| formula | system | method | remark | calculated band gap [eV] |
|---|---|---|---|---|
| ScInN2 | (11-20) film, about 8 Å thick ({110} on the underlying cubic axes) | PBE | doubtful: the gap is so narrow that the bands may be crossed or inverted | 0.06 |